Compound  Symmetry  Functional  Result
Na2CdO2  I4/mmm  PBEsol  VRH shear modulus G 18.25 GPa; Young's modulus (Voigt–Reuss–Hill average) 48.47 GPa; stiffness matrix element C11 76.50 GPa; stiffness matrix element C12 18.39 GPa; stiffness matrix element C13 22.03 GPa
ytterbium lutetium scandium oxide Yb6LuScO2  #225  MACE-MPA-0 (machine-learned potential)  VRH shear modulus G 14.37 GPa; Young's modulus (Voigt–Reuss–Hill average) 38.84 GPa; stiffness matrix element C11 50.72 GPa; stiffness matrix element C12 40.04 GPa; stiffness matrix element C44 27.15 GPa; Poisson's ratio (Voigt–Reuss–Hill average) 0.351
IrCdRbI3BrCl2  #1  PET-MAD-S 1.6 (machine-learned potential)  VRH shear modulus G 5.75 GPa; Young's modulus (Voigt–Reuss–Hill average) 15.29 GPa; largest normal-mode wavenumber at the simulation cell's Brillouin-zone center 308.5 1/cm; ΔH_mix relative to RbCdIrBr4Cl2 (C2) and RbCdIrI4Cl2 (C2) 1.057 meV atom⁻¹; Poisson's ratio (Voigt–Reuss–Hill average) 0.329; speed of sound (longitudinal, polycrystalline) 2.182 km/s
gold gallium telluride AuGaTe2  #1  PET-MAD-S 1.6 (machine-learned potential)  VRH shear modulus G 9.03 GPa; Young's modulus (Voigt–Reuss–Hill average) 23.24 GPa; Poisson's ratio (Voigt–Reuss–Hill average) 0.287; speed of sound (longitudinal, polycrystalline) 2.054 km/s; speed of sound (shear waves, polycrystal) 1.122 km/s; elastic Debye temperature θD 119.6 K
HgSbAs  #156  PET-OMAD-S (machine-learned potential)  VRH shear modulus G 12.48 GPa; Young's modulus (Voigt–Reuss–Hill average) 33.57 GPa; stiffness matrix element C11 63.54 GPa; stiffness matrix element C12 27.08 GPa; stiffness matrix element C13 28.94 GPa; stiffness matrix element C33 38.65 GPa
LaScAg2F8  I4/mmm  SevenNet-0 (machine-learned potential)  VRH shear modulus G 19.03 GPa; Young's modulus (Voigt–Reuss–Hill average) 51.97 GPa; largest normal-mode wavenumber at the simulation cell's Brillouin-zone center 430.8 1/cm; Poisson's ratio (Voigt–Reuss–Hill average) 0.365; speed of sound (longitudinal, polycrystalline) 4.171 km/s; speed of sound (shear waves, polycrystal) 1.921 km/s
NiZnGe  Pmmm  SevenNet-0 (machine-learned potential)  VRH shear modulus G 31.28 GPa; Young's modulus (Voigt–Reuss–Hill average) 85.90 GPa; Poisson's ratio (Voigt–Reuss–Hill average) 0.373; speed of sound (longitudinal, polycrystalline) 4.640 km/s; speed of sound (shear waves, polycrystal) 2.088 km/s; elastic Debye temperature θD 283.2 K
strontium zinc silicide SrZn4Si3  #123  PET-OMat-S (machine-learned potential)  VRH shear modulus G 39.57 GPa; Young's modulus (Voigt–Reuss–Hill average) 98.60 GPa; stiffness matrix element C11 109.5 GPa; stiffness matrix element C12 40.26 GPa; stiffness matrix element C13 40.88 GPa; stiffness matrix element C33 119.3 GPa
SnHgCuAgS4  #82  MACE-MPA-0 (machine-learned potential)  VRH shear modulus G 16.54 GPa; Young's modulus (Voigt–Reuss–Hill average) 44.98 GPa; stiffness matrix element C11 65.66 GPa; stiffness matrix element C12 50.90 GPa; stiffness matrix element C13 45.96 GPa; stiffness matrix element C33 63.64 GPa
lithium gallium scandium oxide Li2GaScO4  #82  MACE-MPA-0 (machine-learned potential)  VRH shear modulus G 40.45 GPa; Young's modulus (Voigt–Reuss–Hill average) 104.6 GPa; stiffness matrix element C11 106.0 GPa; stiffness matrix element C12 63.86 GPa; stiffness matrix element C13 73.96 GPa; stiffness matrix element C33 135.8 GPa
potassium silver iridium chloride K2AgIrCl6  #164  PET-OMat-S (machine-learned potential)  VRH shear modulus G 2.87 GPa; Young's modulus (Voigt–Reuss–Hill average) 7.93 GPa; stiffness matrix element C11 18.41 GPa; stiffness matrix element C12 9.08 GPa; stiffness matrix element C13 4.44 GPa; stiffness matrix element C33 27.01 GPa
CaPtAl2 intermetallic  #160  PET-OMat-S (machine-learned potential)  VRH shear modulus G 35.68 GPa; Young's modulus (Voigt–Reuss–Hill average) 90.57 GPa; stiffness matrix element C11 154.0 GPa; stiffness matrix element C12 66.49 GPa; stiffness matrix element C13 29.00 GPa; stiffness matrix element C33 79.23 GPa